We ran DFT-PBEsol on a (010) film of MnFe6Al5 (~12 Å slab cut parallel to {110} of the cubic parent structure, with Ga occupying the outermost Al sites) and found that its calculated energy band gap is 0.00 eV.
When a (101) film of Sc5Cu4Al (about 13 Å thick ({510} on the underlying cubic axes)) is calculated with GAM, the DOS within ~0.2 eV of EF is 0.973 states/eV per atom.